AgAuF5 [C2]
functional: r2SCAN+rVV10
B0: 36 GPa

ZrSn2O4 [I4/mmm]
functional: DFT (r2SCAN)
B0: 60 GPa

Mo3NiTe4 [P-1]
functional: r2SCAN+rVV10
B0: 59 GPa

Al5BeRh6 [P4/mmm]
functional: DFT (r2SCAN)
B0: 216 GPa

Mn3PdSi [P212121]
functional: DFT (r2SCAN)
B0: 117 GPa

Al2BiP [I-42d]
functional: r2SCAN+rVV10
B0: 66 GPa

CuCoVO4 [Cmcm]
functional: r2SCAN+U+rVV10
B0: 142 GPa

Cd3Fe2Li5Mn2Rb7Se14 [F222]
functional: r2SCAN+rVV10
B0: 30 GPa